| formula | space group | system | method | result | measured |
|---|---|---|---|---|---|
| TiRu | Pm3̄m | constrained to the ZrRu lattice | PET-OMAD-S (machine-learned potential) | Voigt–Reuss–Hill shear modulus 64.87 GPa; modulus of elasticity (Hill average) 161.6 GPa; single-crystal elastic constant C11 248.4 GPa; single-crystal elastic constant C12 34.43 GPa; single-crystal elastic constant C44 45.85 GPa; Poisson's ratio from the Hill-averaged bulk and shear moduli 0.245 | - |
| Li₂VNbO₆ | R3 | - | PET-OMAD-S (machine-learned potential) | Voigt–Reuss–Hill shear modulus 51.29 GPa; modulus of elasticity (Hill average) 132.6 GPa; single-crystal elastic constant C11 193.8 GPa; single-crystal elastic constant C12 56.66 GPa; single-crystal elastic constant C13 63.92 GPa; single-crystal elastic constant C33 205.0 GPa | - |
| IrFeCoSi | F4̄3m | - | MACE-MPA-0 (machine-learned potential) | Voigt–Reuss–Hill shear modulus 58.88 GPa; modulus of elasticity (Hill average) 163.5 GPa; single-crystal elastic constant C11 275.7 GPa; single-crystal elastic constant C12 229.9 GPa; single-crystal elastic constant C44 108.5 GPa; Poisson's ratio from the Hill-averaged bulk and shear moduli 0.389 | - |
| CuH₂ | P4₂/mnm | - | PET-MAD-S 1.6 (machine-learned potential) | Voigt–Reuss–Hill shear modulus 31.27 GPa; modulus of elasticity (Hill average) 84.67 GPa; single-crystal elastic constant C11 116.5 GPa; single-crystal elastic constant C12 53.36 GPa; single-crystal elastic constant C13 89.25 GPa; single-crystal elastic constant C33 277.5 GPa | - |
| LaHfPt₂ | Amm2 | - | PET-OMAD-S (machine-learned potential) | Voigt–Reuss–Hill shear modulus 31.07 GPa; modulus of elasticity (Hill average) 84.56 GPa; Poisson's ratio from the Hill-averaged bulk and shear moduli 0.361; polycrystalline longitudinal elastic wave velocity vl 3.212 km s⁻¹; S-wave velocity of the polycrystalline material 1.499 km s⁻¹; Debye temperature from elastic constants 181.5 K | - |
| ordered Sn₀.₅Ge₀.₅ | F4̄3m | - | GFN1-xTB (tight binding) | Voigt–Reuss–Hill shear modulus 22.37 GPa; modulus of elasticity (Hill average) 60.20 GPa; ΔE (vs. Pmma phase) 35.57 meV per atom; Poisson's ratio from the Hill-averaged bulk and shear moduli 0.345; empirically estimated Vickers hardness 3.378 GPa; polycrystalline longitudinal elastic wave velocity vl 4.107 km s⁻¹ | - |
| WAl2 | P6222 | on the lattice of WSi2 | SevenNet-0 (machine-learned potential) | Voigt–Reuss–Hill shear modulus 30.51 GPa; modulus of elasticity (Hill average) 87.53 GPa; single-crystal elastic constant C11 263.6 GPa; single-crystal elastic constant C12 187.0 GPa; single-crystal elastic constant C13 188.9 GPa; single-crystal elastic constant C33 369.8 GPa | - |
| ordered Si₀.₅Sn₀.₅ | I2₁2₁2₁ | - | DFT (PBEsol) | Voigt–Reuss–Hill shear modulus 36.93 GPa; modulus of elasticity (Hill average) 92.44 GPa; Poisson's ratio from the Hill-averaged bulk and shear moduli 0.252; empirically estimated Vickers hardness 5.576 GPa; polycrystalline longitudinal elastic wave velocity vl 4.927 km s⁻¹ | - |
| KScHf₂O₆ | Amm2 | - | MACE-MPA-0 (machine-learned potential) | Voigt–Reuss–Hill shear modulus 64.11 GPa; modulus of elasticity (Hill average) 165.7 GPa; Poisson's ratio from the Hill-averaged bulk and shear moduli 0.293; polycrystalline longitudinal elastic wave velocity vl 5.873 km s⁻¹; S-wave velocity of the polycrystalline material 3.180 km s⁻¹; Debye temperature from elastic constants 437.7 K | - |
| TaVGe2Si2 | Cm | - | PET-OMAD-S (machine-learned potential) | Voigt–Reuss–Hill shear modulus 107.5 GPa; modulus of elasticity (Hill average) 263.1 GPa | - |
| Cd6S5Se | P3m1 | - | PET-MAD-S 1.6 (machine-learned potential) | Voigt–Reuss–Hill shear modulus 14.81 GPa; modulus of elasticity (Hill average) 40.98 GPa; single-crystal elastic constant C11 80.27 GPa; single-crystal elastic constant C12 52.17 GPa; single-crystal elastic constant C13 43.59 GPa; single-crystal elastic constant C33 88.62 GPa | - |
| Pd₃Co₂NiSi₃ | Pm | - | SevenNet-l3i5 (machine-learned potential) | Voigt–Reuss–Hill shear modulus 51.73 GPa; modulus of elasticity (Hill average) 141.7 GPa; Poisson's ratio from the Hill-averaged bulk and shear moduli 0.370; polycrystalline longitudinal elastic wave velocity vl 5.485 km s⁻¹; S-wave velocity of the polycrystalline material 2.494 km s⁻¹; Debye temperature from elastic constants 357.2 K | - |
| HfTaNb₂N₄ | P4/mmm | - | SevenNet-0 (machine-learned potential) | Voigt–Reuss–Hill shear modulus 69.35 GPa; modulus of elasticity (Hill average) 191.6 GPa; single-crystal elastic constant C11 437.7 GPa; single-crystal elastic constant C12 285.0 GPa; single-crystal elastic constant C13 201.1 GPa; single-crystal elastic constant C33 283.6 GPa | - |
| ordered In₀.₆Ga₀.₄P | R3m | - | GFN1-xTB (tight binding) | Voigt–Reuss–Hill shear modulus 30.76 GPa; modulus of elasticity (Hill average) 80.54 GPa; single-crystal elastic constant C11 113.5 GPa; single-crystal elastic constant C12 48.23 GPa; single-crystal elastic constant C13 44.93 GPa; single-crystal elastic constant C33 131.5 GPa | - |
| CrMoC₂ | R3̄m | - | SevenNet-0 (machine-learned potential) | Voigt–Reuss–Hill shear modulus 39.49 GPa; modulus of elasticity (Hill average) 112.6 GPa; single-crystal elastic constant C11 354.2 GPa; single-crystal elastic constant C12 277.0 GPa; single-crystal elastic constant C13 227.8 GPa; single-crystal elastic constant C33 234.9 GPa | - |
| K₄SbTaO₆ | P3 | - | DFT (PBE) | Voigt–Reuss–Hill shear modulus 12.61 GPa; modulus of elasticity (Hill average) 33.99 GPa; single-crystal elastic constant C11 73.07 GPa; single-crystal elastic constant C12 37.56 GPa; single-crystal elastic constant C13 1.51 GPa | - |
| ilmenite-type sodium niobate | R3̄ | - | r2SCAN meta-GGA | Voigt–Reuss–Hill shear modulus 43.51 GPa; modulus of elasticity (Hill average) 111.9 GPa; single-crystal elastic constant C11 214.2 GPa; single-crystal elastic constant C12 104.4 GPa; single-crystal elastic constant C13 32.62 GPa | - |
| ordered ScAl₀.₅Ga₀.₅O₃ | Cm | - | MACE-MPA-0 (machine-learned potential) | Voigt–Reuss–Hill shear modulus 59.26 GPa; modulus of elasticity (Hill average) 156.6 GPa; Poisson's ratio from the Hill-averaged bulk and shear moduli 0.322; polycrystalline longitudinal elastic wave velocity vl 7.375 km s⁻¹; S-wave velocity of the polycrystalline material 3.782 km s⁻¹; Debye temperature from elastic constants 561.6 K | - |
| Cu₂HgPbTe₄ | I4̄2m | - | PET-MAD-S 1.6 (machine-learned potential) | Voigt–Reuss–Hill shear modulus 11.24 GPa; modulus of elasticity (Hill average) 31.05 GPa; single-crystal elastic constant C11 52.52 GPa; single-crystal elastic constant C12 38.08 GPa; single-crystal elastic constant C13 39.49 GPa; single-crystal elastic constant C33 54.45 GPa | - |
| K₂PtC₂ | P3̄m1 | - | DFT (PBE) | Voigt–Reuss–Hill shear modulus 18.17 GPa; modulus of elasticity (Hill average) 47.22 GPa; single-crystal elastic constant C11 38.03 GPa; single-crystal elastic constant C12 15.94 GPa; single-crystal elastic constant C13 9.47 GPa | - |
| In2Al4PAs5 | P3m1 | - | PET-OMat-S (machine-learned potential) | Voigt–Reuss–Hill shear modulus 15.80 GPa; modulus of elasticity (Hill average) 44.13 GPa; single-crystal elastic constant C11 98.29 GPa; single-crystal elastic constant C12 55.03 GPa; single-crystal elastic constant C13 55.91 GPa; single-crystal elastic constant C33 112.4 GPa | - |
| RuPdNiSi6 | P3m1 | - | PET-OMat-S (machine-learned potential) | Voigt–Reuss–Hill shear modulus 24.11 GPa; modulus of elasticity (Hill average) 68.44 GPa; single-crystal elastic constant C11 176.7 GPa; single-crystal elastic constant C12 118.1 GPa; single-crystal elastic constant C13 132.5 GPa; single-crystal elastic constant C33 158.1 GPa | - |
| zirconium germanate (ZrGeO₄) | P2₁/c | - | MACE-MPA-0+D3(BJ) (machine-learned potential) | Voigt–Reuss–Hill shear modulus 97.19 GPa; modulus of elasticity (Hill average) 249.4 GPa; Poisson's ratio from the Hill-averaged bulk and shear moduli 0.283; polycrystalline longitudinal elastic wave velocity vl 7.567 km s⁻¹; S-wave velocity of the polycrystalline material 4.163 km s⁻¹; Debye temperature from elastic constants 616.6 K | - |
| Na2Li2OI2 | I4/mmm | - | SevenNet-0 (machine-learned potential) | Voigt–Reuss–Hill shear modulus 9.94 GPa; modulus of elasticity (Hill average) 25.77 GPa; single-crystal elastic constant C11 43.95 GPa; single-crystal elastic constant C12 7.75 GPa; single-crystal elastic constant C13 15.30 GPa; single-crystal elastic constant C33 27.01 GPa | - |
| silver iodide (AgI) | Fm3̄m | - | PBEsol+D3(BJ) | Voigt–Reuss–Hill shear modulus 16.41 GPa; modulus of elasticity (Hill average) 44.85 GPa; single-crystal elastic constant C11 96.26 GPa; single-crystal elastic constant C12 35.72 GPa; single-crystal elastic constant C44 10.62 GPa | AgI (wurtzite, P63mc): shear modulus 4.39 GPa (298 K, Hill average of measured single-crystal constants, ultrasonic pulse); AgI (β, P63mc): Young's modulus 12 GPa |
| ScGa3Al2N6 | P3m1 | - | PET-MAD-S 1.6 (machine-learned potential) | Voigt–Reuss–Hill shear modulus 84.55 GPa; modulus of elasticity (Hill average) 220.1 GPa; single-crystal elastic constant C11 332.2 GPa; single-crystal elastic constant C12 121.8 GPa; single-crystal elastic constant C13 103.2 GPa; single-crystal elastic constant C33 342.7 GPa | - |
| LuIn₂GaO₆ | R3 | - | MACE-MPA-0+D3(BJ) (machine-learned potential) | Voigt–Reuss–Hill shear modulus 67.20 GPa; modulus of elasticity (Hill average) 177.3 GPa; single-crystal elastic constant C11 282.7 GPa; single-crystal elastic constant C12 145.4 GPa; single-crystal elastic constant C13 108.4 GPa; single-crystal elastic constant C33 208.4 GPa | - |
| ordered Mg₀.₅Zn₀.₅I₂ | P2/m | - | MACE-MPA-0+D3(BJ) (machine-learned potential) | Voigt–Reuss–Hill shear modulus 10.63 GPa; modulus of elasticity (Hill average) 27.00 GPa; Poisson's ratio from the Hill-averaged bulk and shear moduli 0.270 | - |
| Ge6SSe3Te2 | Cm | - | r2SCAN meta-GGA | Voigt–Reuss–Hill shear modulus 20.80 GPa; modulus of elasticity (Hill average) 51.12 GPa; Poisson's ratio from the Hill-averaged bulk and shear moduli 0.229; polycrystalline longitudinal elastic wave velocity vl 3.331 km s⁻¹; S-wave velocity of the polycrystalline material 1.975 km s⁻¹ | - |
| wurtzite ZnTe | P63mc | - | PBE+D3(BJ) | Voigt–Reuss–Hill shear modulus 22.29 GPa; modulus of elasticity (Hill average) 58.20 GPa; single-crystal elastic constant C11 82.31 GPa; single-crystal elastic constant C12 37.89 GPa; single-crystal elastic constant C13 28.37 GPa | ZnTe (F-43m): shear modulus 23.5 GPa; ZnTe (zincblende, F-43m): Young's modulus 64 GPa (isotropic polycrystal average) |
| In2GaAlAs4 | P-42m | - | DFT (PBE) | Voigt–Reuss–Hill shear modulus 30.16 GPa; modulus of elasticity (Hill average) 75.58 GPa; single-crystal elastic constant C11 79.17 GPa; single-crystal elastic constant C12 39.16 GPa; single-crystal elastic constant C13 36.31 GPa; single-crystal elastic constant C33 77.49 GPa | - |
| Ru3NiCuAl3 | Amm2 | - | MACE-MPA-0 (machine-learned potential) | Voigt–Reuss–Hill shear modulus 95.49 GPa; modulus of elasticity (Hill average) 243.5 GPa; Poisson's ratio from the Hill-averaged bulk and shear moduli 0.275; polycrystalline longitudinal elastic wave velocity vl 6.202 km s⁻¹; S-wave velocity of the polycrystalline material 3.454 km s⁻¹; Debye temperature from elastic constants 485.4 K | - |